* hexagonal NaSnAs (sodium tin arsenide) [P6₃mc, hexagonal]: PET-OMat-S+D3(BJ) (machine-learned potential) bulk modulus B 28 GPa